Simulation summary

[optPBE-vdW] PtGeTe (Pmn2_1): near-Fermi-level density of states (DOS, window half-width ≈ 0.2 eV) = 0.204 states/eV per atom
[B1WC] CuGa3As2Te2 (P-4m2): calculated smallest valence-to-conduction band gap at the same k-point = 0.938 eV
[r²SCAN+rVV10] Rb2ZnCl2Br2 (I4/mmm): formation energy per atom = -1.85 eV/atom
[HSE06 hybrid DFT] TiPd2Cu (I4/mmm): formation energy per atom = -0.62 eV/atom
[r²SCAN+rVV10] Pt4Pd6LiAg (I4/mmm): formation energy per atom = -0.09 eV/atom
[HISS+SOC] PbCdSn2Se4 (C2/m): calculated energy gap = 0.63 eV
[mBEEF] HgSbAs (P3m1): average volume per atom = 25.8 Å^3/atom
[optB88-vdW] Cu3Ir (I4/mmm) (remark: without LO-TO splitting): top zone-centre optical mode = 228 1/cm
[DFT (PBEsol)] CsRbAu2Cl2F4 (Cm): VRH shear modulus G = 3.42 GPa, aggregate Young's modulus Y (VRH) = 9.21 GPa, highest Γ-point phonon frequency of the simulation cell = 581.6 1/cm, ΔH_mix relative to CsAuClF2 (C2/m) and RbAuClF2 (C2/m) = 0.851 meV/atom, Poisson's ratio (Voigt–Reuss–Hill average) = 0.344, vL (polycrystal) = 1.714 km/s
[PET-MAD-S 1.6 (machine-learned potential)] BeHg2Zn2Te5 (R3m): elastic stiffness constant C44 = 18.30 GPa, Poisson's ratio (Voigt–Reuss–Hill average) = 0.307, vL (polycrystal) = 3.285 km/s, isotropic aggregate VS = 1.732 km/s, Debye temperature ΘD from the average sound velocity = 185.5 K
[r2SCAN meta-GGA] NbMoSi4 (C2/m), under 4.5 GPa pressure (remark: without LO-TO splitting): top zone-centre optical mode = 407 1/cm
[DFT (PBEsol)] Ti4Ir3RhSb4 (P-43m): calculated energy gap = 0.81 eV